First-principles data

crystal, case, theory, remark, result
hydroxylated α-cristobalite SiO₂(101) with 4.9 single silanols per nm², "etch step (*O)3Si(OH) + H2O(g) + H2O(g) → (*O)2Si(OH)2 + *OH + H2O(g) (H2O breaking the Si-O back bond, with a second H2O as the proton's relay), 1.63 nm² cell", transition-state theory on ωB97M-V//r2SCAN+rVV10 with a CCSD(T) cluster correction, r2SCAN+rVV10 missed its lab check on barriers; a higher saddle may lie on the way; the products lie above the transition state, log10(k/s⁻¹) from the adsorbed state at 25 °C -17.7; log10(k/s⁻¹) from the adsorbed state at 250 °C -4.9; log10(k/s⁻¹) from the adsorbed state at 600 °C 1.9
bare bixbyite In2O3(111), "ligand transfer O* + NbCl5 → O-NbCl4* + Cl*, which hands Cl to a top In atom (originally bonded to 5 O), 1.78 nm² cell", transition-state theory on r2SCAN+rVV10, not checked against measurements; a higher saddle may lie on the way, log10(k/s⁻¹) from the adsorbed state at 150 °C 0.2; log10(k/s⁻¹) from the adsorbed state at 250 °C 2.4; log10(k/s⁻¹) from the adsorbed state at 350 °C 3.9
α-AlF3(01-12) at its sixfold site, "ligand transfer F* + Hhfac → hfac* + HF, which hands hfac to a top Al atom (originally bonded to 6 F), 1.92 nm² cell", transition-state theory on HSE06-D3(BJ)//r2SCAN+rVV10, r2SCAN+rVV10 missed its lab check on barriers, log10(k/s⁻¹) from the adsorbed state at 150 °C -4.9; log10(k/s⁻¹) from the adsorbed state at 250 °C -1.4; log10(k/s⁻¹) from the adsorbed state at 350 °C 1.0
"H/Si(001)-(2×1), H-covered everywhere but the reaction site", "reaction GeH3* + H* → GeH2* + H2(g) (elimination from an adsorbed fragment; the group's H leaves with the other site's H, and its Ge atom bonds to that site) at the two atoms of one dimer (Si-GeH3 and Si-H), 2.36 nm² cell", transition-state theory on rev-vdW-DF2//r2SCAN+rVV10, not checked against measurements; a lower path may exist; the saddle may be that of another motion, "log₁₀ of the first-order rate constant for barrier crossing at 400 °C, in s⁻¹ -3.0; log₁₀ of the first-order rate constant for barrier crossing at 600 °C, in s⁻¹ 1.2; log₁₀ of the first-order rate constant for barrier crossing at 800 °C, in s⁻¹ 3.8; log₁₀ of the first-order rate constant for barrier crossing at 1000 °C, in s⁻¹ 5.7"
"H/Si(001)-(2×1), H-covered everywhere but the reaction site", "reaction SiH3CH3(g) → SiH3* + CH3* (dissociative adsorption) at neighbouring atoms of two dimers in one row (bare Ge and bare Ge), 2.36 nm² cell", transition-state theory on r2SCAN+rVV10, this method missed its lab check on barriers, log10(k/s⁻¹) from the adsorbed state at 800 °C 6.4; log10(k/s⁻¹) from the adsorbed state at 1000 °C 7.3
bare AlN(112̄0), "reaction Ge (adatom) + Al (top layer) → Ge (top layer) + Al (adatom) (an adatom's exchange into the top layer), 1.07 nm² cell", transition-state theory on rev-vdW-DF2//r2SCAN+rVV10, not checked against measurements; a higher saddle may lie on the way, "log₁₀ of the first-order rate constant for barrier crossing at 1100 °C, in s⁻¹ 3.9; log₁₀ of the first-order rate constant for barrier crossing at 1350 °C, in s⁻¹ 5.4; log₁₀ of the first-order rate constant for barrier crossing at 1600 °C, in s⁻¹ 6.4"
fivefold-coordinated site on ScF₃(100), "ligand transfer F* + Si(CH3)4 → CH3* + SiF(CH3)3, which hands CH3 to a top Sc atom (originally bonded to 5 F), 1.62 nm² cell", transition-state theory on ωB97M-V//r2SCAN+rVV10, r2SCAN+rVV10 missed its lab check on barriers; the products lie above the transition state, log10(k/s⁻¹) from the adsorbed state at 150 °C -8.7; log10(k/s⁻¹) from the adsorbed state at 250 °C -4.7; log10(k/s⁻¹) from the adsorbed state at 350 °C -1.9
otherwise clean germanium (001)-(2×1) surface, "reaction BCl2* → BCl* + Cl* (decomposition of an adsorbed fragment; the group's Cl moves to a surface Ge atom that is two bonds from its site, and its B atom bonds to a surface Ge atom that is two bonds from its site) at the two atoms of one dimer (Ge-BCl2 and Ge-Cl), 2.56 nm² cell", transition-state theory on HSE06-D3(BJ)//r2SCAN+rVV10, r2SCAN+rVV10 missed its lab check on barriers, "log₁₀ of the first-order rate constant for barrier crossing at 300 °C, in s⁻¹ 0.9; log₁₀ of the first-order rate constant for barrier crossing at 400 °C, in s⁻¹ 2.7; log₁₀ of the first-order rate constant for barrier crossing at 500 °C, in s⁻¹ 4.0"
"otherwise clean Si0.75Ge0.25(001)-2×1, strained to the lattice of Si (−1.0%)", "reaction H* + H* → H2(g) (recombinative desorption) at the two atoms of one dimer (Si-H and Ge-H), 2.36 nm² cell", transition-state theory on r2SCAN+rVV10, this method missed its lab check on barriers; a higher saddle may lie on the way; one random arrangement of the alloy; other bonds change too; the surface rearranged as it relaxed, "log₁₀ of the first-order rate constant for barrier crossing at 400 °C, in s⁻¹ -1.1; log₁₀ of the first-order rate constant for barrier crossing at 600 °C, in s⁻¹ 2.3; log₁₀ of the first-order rate constant for barrier crossing at 800 °C, in s⁻¹ 4.4; log₁₀ of the first-order rate constant for barrier crossing at 1000 °C, in s⁻¹ 5.9"
otherwise H-covered 4H-SiC(0001̄), "reaction SiHCl(g) → SiHCl* (addition to dangling bonds; the Si atom bridges the two sites) at two neighbouring top atoms (bare C and bare C), 0.98 nm² cell", transition-state theory on ωB97M-V//r2SCAN+rVV10, r2SCAN+rVV10 missed its lab check on barriers; a spin crossing wasn't calculated; the saddle may be that of another motion, log10(k/s⁻¹) from the adsorbed state at 1100 °C 12.0; log10(k/s⁻¹) from the adsorbed state at 1350 °C 12.0; log10(k/s⁻¹) from the adsorbed state at 1600 °C 12.1
bare GaAs(110), "reaction HfCl4 → HfCl3* + Cl* (dissociative adsorption), 1.35 nm² cell", transition-state theory on ωB97M-V//r2SCAN+rVV10, r2SCAN+rVV10 missed its lab check on barriers, log10(k/s⁻¹) from the adsorbed state at 100 °C 6.3; log10(k/s⁻¹) from the adsorbed state at 200 °C 7.6; log10(k/s⁻¹) from the adsorbed state at 300 °C 8.5; log10(k/s⁻¹) from the adsorbed state at 400 °C 9.1
Mo(110) at a terrace loading of 3.6 I/nm², "etch step *MoI3 + *I → MoI4(g) (the Mo is an adatom, and takes I from the terrace), 1.12 nm² cell", transition-state theory on RPBE//r2SCAN+rVV10, not checked against measurements; the products lie above the transition state, log10 of the barrier-crossing rate constant in s⁻¹ at 25 °C 10.0; log10 of the barrier-crossing rate constant in s⁻¹ at 250 °C 11.0; log10 of the barrier-crossing rate constant in s⁻¹ at 600 °C 11.6